monoclinic Cs4Rb4ZnHgBi4 (space group #12) by DFT-LDA (remark: doubtful: it includes the strain energy of another functional's geometry) -> ΔE_mix vs. R-3m Cs2Rb2HgBi2 and R-3m Cs2Rb2ZnBi2 0.653 meV atom⁻¹